compound  space group  case  method  remark  result
C54 titanium digermanide  Fddd  +1% biaxial strain in the (100) plane  DFT-PBEsol  without LO-TO splitting  ω_max(Γ) 301 1/cm
orthorhombic As2B3Sb  Imm2  -1.5% uniaxial strain along [010]  hybrid DFT (HSE06)  -  calculated band gap 1.6 eV
KLaSnF6  P3  -  hybrid DFT (HSE06)  -  minimum optical phonon frequency ω_min at the Γ point (imaginary modes negative) 36.46 1/cm
cubic NiY  Pm-3m  -  r2SCAN+rVV10  -  average DOS within approximately ±0.2 eV of the Fermi level 0.639 states/eV per atom; Fermi velocity averaged over the Fermi surface 6.466 10⁵ m/s; Drude ħω_p (rms average over x, y and z) 6.189 eV; product of resistivity and electron mean free path, averaged over directions 8.420 10⁻¹⁶ Ω m²
ZrFeNiSi2  I-4m2  -  optPBE-vdW  -  bulk modulus 173 GPa
Li2Tl2STe3  C2  +1% biaxial strain in the (001) plane  evGW@r2SCAN  -  calculated minimum direct energy gap 1.642 eV
tetragonal Co2GaHf  P4/mmm  -  MACE-MPA-0 (machine-learned potential)  without LO-TO splitting  ω_max(Γ) 188 1/cm
rhombohedral SbSe3Sn  R-3  -  HISS+SOC  doubtful: so small a gap may close between the k-points  calculated band gap 0.1 eV
cubic PdSiTe  F-43m  -  DFT-PBEsol  -  minimum optical phonon frequency ω_min at the Γ point (imaginary modes negative) 139.4 1/cm; λ_e-ph 0.249; 300 K electron mean free path 9.990 nm
rhombohedral GaIn3PSb3  R3m  at 1 GPa  HSEsol  -  V/N 30 Å³ per atom
Nb4InB2P  P-6m2  -  DFT-PBEsol  -  bulk modulus 179 GPa
GaPSe4  P-42c  -  rVV10  -  electron effective mass 0.68 m_0